DFT (r2SCAN) gives alpha-thallium metal a density of states within about 0.2 eV of the Fermi level of 0.412 states/eV per atom and a mean Fermi velocity of 11.30 10⁵ m/s.